Q: What does r2SCAN give for WSiGe [Cmmm]?
A: The atomic volume is 14 Å3/atom.

Task: estimate the r2SCAN result for monoclinic Bi2In2Ba3Sb2 [Cm, no. 8].
Answer: ρ 6.301 g/cc, mean NN distance 3.155 Å, a-axis lattice constant 17.90 Å, cell length b 4.843 Å, c 8.364 Å and lattice angle β of the conventional cell 108.7 deg

Task: estimate the r2SCAN+SOC result for the tetragonal HgCdS2 (110) surface [I-42d, no. 122] (8.3 Å film) (remark: doubtful: it includes the strain energy of another functional's geometry).
Answer: surface energy 0.3 J/m^2

Task: estimate the PBEsol result for Ag2Zn2InGaS6 [P1] (remark: doubtful: it relaxed to a cell whose proportions differ from the given one's by over 8%).
Answer: strong-absorption onset (α = 10 μm⁻¹) 2.464 eV, 589 nm reflectivity 24.72 %, refractive index at a wavelength of 589 nm 2.947, absorption index k at 589 nm 0.285, refractive index at a wavelength of 193 nm 2.449 and absorption index k at 193 nm 1.904

Task: estimate the r2SCAN result for a selenium dopant on a tellurium site in rhombohedral Ca3NTe [R-3m, no. 166] (1 in 7).
Answer: energy of substitution -0.1 eV

Task: estimate the r2SCAN result for tetragonal Sc2Ba2O5 [P4/mmm, no. 123].
Answer: a-axis lattice constant 4.152 Å and c 8.228 Å

Q: What does HSE06+D3(BJ) give for a neutral Se-on-Pt antisite (site 1 of 5) in Pt5SSe8Te [P3m1] (45-atom cell, from the pure elements) (remark: doubtful: it includes the strain energy of another functional's geometry)?
A: The defect formation enthalpy ΔHf is 2.1 eV.

Task: estimate the PBEsol result for a film with its surfaces parallel to the (010) planes of PtCa2P (about 9 Å thick (on the ordered crystal's own axes), with Sr for the outermost Ca).
Answer: electronic DOS in a window of about ±0.2 eV centered on the Fermi energy 0.487 states/eV per atom

Task: estimate the r2SCAN result for InGaTeS [Ima2].
Answer: average nearest-neighbor distance around S (CN = 2) 2.297 Å

Task: estimate the PBEsol result for rhombohedral In3RhCa2 [R-3m, no. 166].
Answer: electronic DOS in a window of about ±0.4 eV centered on the Fermi energy 0.529 states/eV per atom

Q: What does PBEsol give for the tetragonal CoIr2Mo (100) surface [I4/mmm, no. 139] (5.7 Å film)?
A: The work function is 5.1 eV.

Task: estimate the LDA result for an oxygen dopant on a boron site in tetragonal Fe2B [I4/mcm, no. 140] (12.5% O).
Answer: electronic DOS in a window of about ±0.4 eV centered on the Fermi energy 0.719 states/eV per atom, spin polarization P close to the Fermi level -34.61 %, cell spin magnetic moment 34.79 Bohr magnetons and largest on-site spin moment 2.470 Bohr magnetons